Computed values

r²SCAN+rVV10 run on CsSr2Sb (Fm-3m) (remark: the magnetic order is undecided) finished: magnetic moment = 0.40 μB per atom
r2SCAN meta-GGA run on Au7Rb2As4 (C2) finished: bulk modulus = 29 GPa, shear modulus = 10 GPa, Young's modulus = 27 GPa
DFT (PBE) run on Na3NiMn2O6 (C2) finished: magnetic moment = 0.00 μB per atom
r²SCAN+rVV10 run on NbO2I (Pnma) finished: magnetic moment = 0.00 μB per atom
r²SCAN+U+rVV10 run on Mo2K3Cl12 (P2) finished: density = 2.65 g/cm³, energy above competing phases = 24 meV/atom
r2SCAN meta-GGA run on Rb2TiSiO5 (Cm) finished: formation energy = -2.78 eV per atom
rev-vdW-DF2 run on calomel (HgCl) finished: density = 7.04 g/cm³, energy above competing phases = -79 meV/atom; vs observed: density 7.2 g/cm³ (calomel)
r2SCAN meta-GGA run on K2GeH6 (Fm-3m) finished: calculated band gap = 1.36 eV
the learned potential PET-OMat (on structures that it relaxed and DFT didn't) run on FeLiO2 (Fd-3m), ion: Li, by: vacancy finished: migration barrier for Li by vacancies, by a learned potential = 0.28 eV, migration barrier for Li by vacancies in all three directions, by a learned potential = 0.28 eV
r2SCAN meta-GGA run on SrNiSi3 (I4mm) finished: density = 4.50 g/cm³, cohesive energy = 4.54 eV/atom, states at Fermi level = 0.31 per eV per atom
HSE06 hybrid DFT run on PdICl (R-3) finished: calculated band gap = 1.72 eV
r²SCAN+U run on Cs3NiF5 (P4/mmm) finished: largest atomic moment = 1.74 μB, magnetisation = 0.00 T, lead of parallel spins over the best other order = -36 meV per magnetic atom